Simulation summary

Stillinger-Weber (force field) run on CdHgSSe (space group P3m1), -3% biaxial strain in the (0001) plane, other dimensions held finished: energy relative to the unstrained cell = 22.09 meV/atom, mean in-plane stress, positive in tension = -4.710 GPa
PET-OMat-S (machine-learned potential) run on GeSi2C2Sn (space group Cm), -0.75% biaxial strain in the (100) plane finished: energy relative to the unstrained cell = 1.392 meV/atom, mean in-plane stress, positive in tension = -1.966 GPa
GFN1-xTB (tight binding) run on Nb1 S8 W3 (space group P6̄m2), +1.2% equibiaxial strain in (0001) finished: energy relative to the unstrained cell = 3.308 meV/atom, mean in-plane stress, positive in tension = 2.459 GPa
PET-OMAD-S (machine-learned potential) run on lautite (CuAsS), +2% equibiaxial strain in (001) finished: energy relative to the unstrained cell = 3.819 meV/atom, mean in-plane stress, positive in tension = 1.553 GPa
EAM (force field) run on hcp Cu (space group P6₃/mmc), +2% equibiaxial strain in (0001) finished: energy relative to the unstrained cell = 7.246 meV/atom, mean in-plane stress, positive in tension = 4.768 GPa
PET-MAD-S 1.6 (machine-learned potential) run on Nb1 S2 Se2 Tl3 (space group Fmm2), -2.4% equibiaxial strain in (001) finished: energy relative to the unstrained cell = 5.372 meV/atom, mean in-plane stress, positive in tension = -1.223 GPa
rigid-ion Morse (force field) run on ScAlO3 (space group Cm), -2.4% uniaxial strain along [100] finished: energy relative to the unstrained cell = 2.944 meV/atom, uniaxial stress, positive in tension = -3.745 GPa
SevenNet-0 (machine-learned potential) run on orthorhombic TaNi₃, uniaxially strained by +0.5% along [001] finished: energy relative to the unstrained cell = 0.148 meV/atom, uniaxial stress, positive in tension = 0.787 GPa
GFN1-xTB (tight binding) run on C6 Si5 Sn1 (space group P3m1), uniaxially strained by +1% along [0001] finished: energy relative to the unstrained cell = 1.469 meV/atom, uniaxial stress, positive in tension = 3.985 GPa
DFT-r2SCAN run on ZrSnS4, sheet, +0.8% uniaxial strain in its plane, at right angles to a shortest lattice vector finished: energy relative to the unstrained cell = 0.434 meV/atom, uniaxial stress, positive in tension = 0.486 N/m
PET-OMat-S (machine-learned potential) run on Ni1 Se1 Te1 (space group P3m1), uniaxially strained by +2% along [0001] finished: energy relative to the unstrained cell = 1.328 meV/atom, uniaxial stress, positive in tension = 0.975 GPa
DFT-PBE run on Ag3 Pd3 Sn2 (space group Pmm2), +2% equibiaxial strain in (001) (remark: doubtful) finished: energy relative to the unstrained cell = 4.789 meV/atom